Relaxed structures from a DFT study of N on O's site next to N on O's site in HfO2 (P21/c)

They can include metastable forms and reference structures, such as a clean host or a free molecule. Learned potentials proposed many of the starting structures, and made any amorphous part.

A periodic cell (Hf48N2O94, charge +4), relaxed in r2SCAN:
144
Lattice="-4.2421 10.3633 -5.2226 4.2421 10.3633 5.2226 11.0983 -5.1817 -5.2226" pbc="T T T"
Hf 7.711 7.66 -9.054
O 6.392 6.509 -7.838
O 6.705 9.12 -7.758
O 6.615 3.938 -7.675
N 9.09 5.965 -7.139
O 3.39 6.926 -7.023
O 8.443 1.901 -6.915
N 9.106 4.886 -6.868
Hf 0 7.997 -6.76
Hf 5.059 8.068 -6.768
Hf 7.298 0.229 -6.297
Hf 2.2 5.4 -6.331
Hf 2.199 10.589 -6.329
Hf 7.322 10.568 -6.311
O 9.057 -0.789 -6.084
Hf 6.831 5.346 -6.146
O 3.938 9.552 -6.061
O 3.976 4.365 -6.039
O 9.008 9.37 -6.006
O -1.186 9.518 -6.035
O 10.898 1.32 -5.352
O 10.838 -3.833 -5.321
O 5.731 1.349 -5.318
O 0.629 6.526 -5.34
O 5.567 6.57 -5.262
O 10.821 6.566 -5.313
O 0.635 11.687 -5.328
O 5.751 11.703 -5.348
O 10.845 11.702 -5.32
O 11.037 3.891 -5.199
O 1.143 9.038 -5.139
O 6.238 9.025 -5.129
O 6.157 3.845 -5.032
O 8.067 6.049 -4.693
O 8.036 0.865 -4.389
O 2.873 6.009 -4.381
O 2.942 11.223 -4.413
O 8.061 11.213 -4.425
O -2.175 11.258 -4.371
Hf 9.755 -0.178 -4.155
Hf -0.414 10.162 -4.198
Hf 9.768 10.14 -4.122
Hf 4.668 10.158 -4.137
Hf 9.772 15.315 -4.137
Hf 4.536 4.947 -4.022
Hf 9.81 5.06 -3.991
Hf 6.864 2.364 -3.658
Hf 11.978 2.362 -3.698
Hf 1.788 7.587 -3.726
Hf 6.86 7.586 -3.666
Hf 12.014 7.584 -3.675
Hf 1.81 12.741 -3.711
Hf 6.862 12.734 -3.72
Hf 11.969 12.749 -3.691
O 8.633 -1.732 -3.455
O 8.567 3.547 -3.49
O -1.607 8.616 -3.459
O 3.437 3.427 -3.383
O 3.508 8.626 -3.44
O 8.596 8.614 -3.416
O 3.504 13.819 -3.419
O 8.605 13.788 -3.44
O -1.65 13.756 -3.302
O 5.293 1.251 -2.707
O 10.401 1.277 -2.74
O 0.195 6.448 -2.73
O 5.298 6.425 -2.69
O 10.428 6.452 -2.677
O 5.291 11.605 -2.723
O 10.431 11.611 -2.704
O 0.202 11.653 -2.714
O 5.315 16.807 -2.719
O 5.816 -1.251 -2.516
O 0.683 3.944 -2.52
O 5.756 3.907 -2.458
O 10.919 3.947 -2.503
O 0.686 9.128 -2.524
O 5.813 9.077 -2.506
O 10.901 9.108 -2.498
O 0.727 14.338 -2.478
O 5.815 14.288 -2.509
O 7.663 6.823 -1.879
O 2.468 1.716 -1.778
O 12.726 1.703 -1.823
O 7.622 1.753 -1.805
O 2.494 6.91 -1.804
O 12.719 6.939 -1.779
O 2.483 12.114 -1.774
O 7.58 12.074 -1.809
O 2.506 17.312 -1.79
Hf -0.9 2.82 -1.55
Hf -0.794 7.834 -1.628
Hf 4.207 2.773 -1.494
Hf 9.347 2.815 -1.521
Hf 4.219 7.974 -1.512
Hf 9.331 8.003 -1.504
Hf 9.262 13.107 -1.529
Hf 4.24 13.176 -1.521
Hf -0.687 13.285 -1.485
Hf 1.311 0.203 -1.082
Hf 1.372 5.379 -1.097
Hf 6.435 5.378 -1.069
Hf 1.347 10.594 -1.089
Hf 6.41 10.563 -1.073
Hf 1.373 15.828 -1.06
Hf 11.577 5.406 -1.045
O 3.035 4.276 -0.756
O 8.167 4.309 -0.809
O 13.292 4.318 -0.787
O 3.009 9.477 -0.808
O 8.138 9.481 -0.806
O 3.069 14.708 -0.816
O 4.845 6.495 -0.091
O 10.003 6.532 -0.093
O 4.831 11.681 -0.105
O 5.35 3.837 0.145
O 0.239 3.855 0.063
O 10.482 3.853 0.102
O 5.332 9.019 0.108
O 10.483 9.055 0.101
O 5.378 14.193 0.091
O 0.296 14.254 0.12
O 0.252 19.395 0.141
O 2.055 6.017 0.832
O 7.186 6.063 0.802
O 12.323 6.05 0.843
O 1.997 11.177 0.836
O 7.164 11.23 0.805
O 2.07 16.423 0.866
Hf 3.79 4.974 1.11
Hf 8.907 4.975 1.086
Hf 3.765 10.141 1.099
Hf 8.888 10.151 1.088
Hf 3.815 15.321 1.056
Hf 6.005 7.563 1.525
Hf 11.112 7.572 1.519
Hf 5.966 12.71 1.528
O 2.572 8.634 1.796
O 7.727 8.644 1.8
O 2.638 13.797 1.766
O 4.432 6.448 2.514
O 4.4 11.614 2.511
O 4.898 9.11 2.728
Hf 3.347 7.976 3.697

A periodic cell (Hf48N2O94, charge +3, net moment 1 μB), relaxed in r2SCAN:
144
Lattice="-4.2421 10.3633 -5.2226 4.2421 10.3633 5.2226 11.0983 -5.1817 -5.2226" pbc="T T T"
Hf 7.696 7.63 -9.039
O 6.307 6.488 -7.883
O 6.607 3.93 -7.704
O 6.702 9.097 -7.745
N 8.956 6.06 -7.008
O 3.38 6.923 -7.02
O 8.441 1.897 -6.921
Hf 5.033 2.754 -6.755
N 9.179 4.932 -6.762
Hf 5.06 8.047 -6.758
Hf -0.01 8 -6.749
Hf 7.303 0.232 -6.303
Hf 2.198 5.398 -6.324
Hf 2.194 10.589 -6.325
Hf 7.325 10.559 -6.311
Hf 6.947 5.349 -6.22
O 9.058 -0.795 -6.084
O 3.931 9.54 -6.057
O 3.956 4.343 -6.039
O 9.002 9.353 -6.009
O -1.185 9.525 -6.033
O 10.884 1.33 -5.354
O 5.752 11.698 -5.35
O 10.835 -3.839 -5.332
O 5.731 1.349 -5.323
O 0.628 6.525 -5.333
O 5.625 6.552 -5.294
O 10.853 6.556 -5.292
O 0.63 11.69 -5.332
O 10.842 11.695 -5.327
O 11.103 3.876 -5.158
O 6.196 3.849 -5.074
O 1.133 9.041 -5.129
O 6.233 9.021 -5.12
O 8.051 6.035 -4.571
O 8.035 0.857 -4.393
O 2.897 6.02 -4.391
O -2.188 11.25 -4.372
O 2.948 11.226 -4.419
O 8.063 11.206 -4.428
Hf 9.754 -0.186 -4.154
Hf -0.431 10.167 -4.161
Hf 4.576 4.952 -4.063
Hf 9.773 10.129 -4.128
Hf 4.669 10.15 -4.135
Hf 9.765 15.313 -4.139
Hf 9.812 5.056 -4.002
Hf 6.87 2.37 -3.675
Hf 11.973 2.364 -3.702
Hf 1.783 7.583 -3.722
Hf 6.87 7.566 -3.674
Hf 12.016 7.578 -3.679
Hf 1.807 12.734 -3.712
Hf 6.864 12.728 -3.72
Hf 11.973 12.749 -3.695
O 8.625 -1.732 -3.451
O 8.595 3.51 -3.501
O -1.605 8.608 -3.467
O 3.453 3.44 -3.395
O 3.506 8.626 -3.438
O 8.598 8.618 -3.408
O 3.503 13.821 -3.416
O 8.596 13.788 -3.444
O -1.661 13.748 -3.318
O 5.297 1.255 -2.713
O 10.406 1.262 -2.738
O 5.301 6.426 -2.701
O 10.424 6.446 -2.675
O 0.178 6.468 -2.72
O 0.243 11.642 -2.725
O 5.293 11.608 -2.725
O 10.431 11.606 -2.711
O 5.307 16.805 -2.716
O 5.809 -1.252 -2.51
O 5.773 3.912 -2.478
O 10.916 3.942 -2.493
O 0.682 3.952 -2.517
O 0.712 9.117 -2.52
O 5.808 9.085 -2.5
O 10.908 9.105 -2.5
O 0.708 14.317 -2.484
O 5.816 14.287 -2.507
O 2.475 1.724 -1.782
O 12.727 1.699 -1.818
O 7.62 1.75 -1.809
O 2.499 6.904 -1.806
O 7.642 6.857 -1.838
O 12.72 6.934 -1.779
O 2.501 12.108 -1.772
O 7.589 12.07 -1.812
O 2.497 17.308 -1.781
Hf -0.897 2.817 -1.551
Hf -0.813 7.903 -1.614
Hf 4.213 2.783 -1.504
Hf 9.344 2.808 -1.524
Hf 4.224 7.974 -1.515
Hf 9.329 8.006 -1.5
Hf -0.717 13.231 -1.505
Hf 4.24 13.176 -1.519
Hf 1.319 0.205 -1.084
Hf 1.357 5.393 -1.096
Hf 6.435 5.382 -1.072
Hf 1.348 10.591 -1.089
Hf 6.415 10.564 -1.077
Hf 1.359 15.807 -1.066
Hf 11.57 5.404 -1.046
O 3.031 4.28 -0.763
O 8.169 4.313 -0.818
O 13.285 4.316 -0.797
O 3.021 9.477 -0.807
O 8.145 9.491 -0.802
O 3.067 14.708 -0.814
O 4.845 6.494 -0.095
O 9.995 6.532 -0.091
O 4.844 11.684 -0.105
O 0.238 3.845 0.074
O 5.35 3.837 0.135
O 10.477 3.849 0.106
O 5.342 9.016 0.111
O 10.483 9.054 0.104
O 0.285 14.236 0.11
O 5.374 14.2 0.098
O 0.248 19.391 0.13
O 2.049 6.016 0.832
O 12.31 6.046 0.84
O 7.18 6.051 0.812
O 2.023 11.184 0.837
O 7.169 11.232 0.809
O 2.057 16.407 0.864
Hf 3.781 4.961 1.105
Hf 8.907 4.972 1.09
Hf 3.774 10.139 1.098
Hf 8.89 10.152 1.091
Hf 3.808 15.331 1.066
Hf 6.004 7.557 1.527
Hf 11.108 7.57 1.524
Hf 5.979 12.72 1.526
O 2.58 8.628 1.794
O 7.726 8.641 1.803
O 2.64 13.796 1.767
O 4.431 6.437 2.509
O 4.412 11.618 2.507
O 4.902 9.108 2.728
Hf 3.346 7.974 3.695

A periodic cell (Hf48N2O94, charge +2, net moment 2 μB), relaxed in r2SCAN:
144
Lattice="-4.2421 10.3633 -5.2226 4.2421 10.3633 5.2226 11.0983 -5.1817 -5.2226" pbc="T T T"
Hf 7.69 7.63 -9.019
O 6.342 6.419 -7.916
O 6.607 3.857 -7.755
O 6.703 9.084 -7.721
O 8.474 1.726 -7.026
O 3.426 6.875 -7.034
Hf -0.012 8.006 -6.737
Hf 5.108 7.991 -6.733
Hf 7.299 0.209 -6.315
Hf 7.16 5.187 -6.346
Hf 2.203 5.398 -6.319
Hf 2.192 10.579 -6.317
Hf 7.324 10.591 -6.314
N 8.468 6.958 -6.074
O 9.026 -0.857 -6.034
O 3.934 4.305 -6.023
O 8.987 4.326 -6.031
O -1.203 9.508 -6
O 3.917 9.486 -6.042
O 9.081 9.544 -6.042
O 10.839 -3.832 -5.343
O 5.728 1.333 -5.33
O 10.857 1.334 -5.343
O 0.639 6.52 -5.34
O 5.783 6.472 -5.286
O 10.957 6.523 -5.339
O 0.62 11.695 -5.326
O 5.73 11.711 -5.347
O 10.868 11.706 -5.331
O 6.23 3.842 -5.099
O 1.119 9.04 -5.108
O 6.215 9.046 -5.119
N 8.365 6.565 -4.872
O 8.053 0.889 -4.415
O 2.933 6.054 -4.408
O 2.937 11.242 -4.429
O 8.045 11.245 -4.43
O -2.215 11.236 -4.314
Hf 9.865 4.938 -4.156
Hf 9.754 15.309 -4.162
Hf 9.752 -0.194 -4.14
Hf 4.619 4.967 -4.107
Hf -0.464 10.165 -4.117
Hf 4.636 10.163 -4.142
Hf 9.759 10.161 -4.131
Hf 6.866 2.366 -3.678
Hf 12.006 2.357 -3.697
Hf 12.02 7.549 -3.697
Hf 1.756 7.573 -3.705
Hf 6.798 7.642 -3.658
Hf 1.773 12.744 -3.707
Hf 6.843 12.735 -3.722
Hf 11.994 12.717 -3.712
O 8.634 -1.74 -3.413
O 3.466 3.458 -3.397
O 8.541 3.588 -3.42
O -1.644 8.646 -3.411
O 3.485 8.641 -3.416
O 8.538 8.724 -3.372
O 3.479 13.842 -3.413
O 8.565 13.816 -3.431
O -1.667 13.741 -3.306
O 10.422 6.424 -2.753
O 5.303 1.253 -2.715
O 10.411 1.256 -2.731
O 5.284 6.448 -2.703
O 0.184 6.455 -2.729
O 0.175 11.648 -2.707
O 5.287 11.611 -2.727
O 10.408 11.603 -2.722
O 5.325 16.81 -2.724
O 5.81 -1.261 -2.498
O 0.685 3.937 -2.503
O 5.779 3.926 -2.494
O 10.917 3.918 -2.518
O 0.676 9.121 -2.5
O 5.792 9.097 -2.495
O 10.9 9.087 -2.501
O 0.708 14.314 -2.499
O 5.801 14.288 -2.504
O 7.688 6.772 -1.968
O 2.492 1.717 -1.776
O 7.631 1.72 -1.825
O 12.724 1.737 -1.803
O 2.493 6.906 -1.791
O 12.725 6.91 -1.804
O 7.593 12.049 -1.823
O 2.508 12.096 -1.81
O 2.52 17.273 -1.807
Hf -0.902 2.814 -1.547
Hf 4.212 2.798 -1.508
Hf 9.334 2.826 -1.528
Hf -0.9 7.979 -1.541
Hf 4.205 7.973 -1.503
Hf 9.337 7.986 -1.54
Hf 9.268 13.108 -1.537
Hf -0.754 13.232 -1.461
Hf 4.234 13.177 -1.522
Hf 1.32 0.208 -1.071
Hf 1.325 5.405 -1.099
Hf 6.436 5.387 -1.088
Hf 11.552 5.402 -1.095
Hf 1.369 10.583 -1.101
Hf 6.423 10.566 -1.068
Hf 1.359 15.791 -1.082
O 3.017 4.278 -0.76
O 8.136 4.282 -0.779
O 13.277 4.317 -0.815
O 8.124 9.431 -0.776
O 3.063 9.496 -0.807
O 3.06 14.682 -0.808
O 4.85 6.489 -0.096
O 9.992 6.519 -0.125
O 4.868 11.691 -0.107
O 5.349 3.846 0.122
O 0.232 3.853 0.088
O 10.469 3.859 0.096
O 0.235 9.025 0.106
O 5.362 9.011 0.115
O 10.477 9.032 0.113
O 0.275 14.225 0.121
O 5.376 14.205 0.109
O 0.242 19.396 0.117
O 2.048 6.003 0.834
O 7.211 6.103 0.761
O 12.311 6.058 0.8
O 2.091 11.211 0.826
O 7.189 11.24 0.802
O 2.087 16.417 0.808
Hf 3.772 4.947 1.108
Hf 8.903 4.973 1.085
Hf 3.799 10.143 1.102
Hf 8.897 10.133 1.093
Hf 3.811 15.332 1.081
Hf 6.005 7.556 1.527
Hf 11.127 7.558 1.521
Hf 5.998 12.729 1.531
O 2.625 8.616 1.789
O 7.714 8.662 1.836
O 2.625 13.824 1.792
O 4.435 6.438 2.503
O 4.432 11.62 2.507
O 4.928 9.112 2.737
Hf 3.36 7.983 3.696
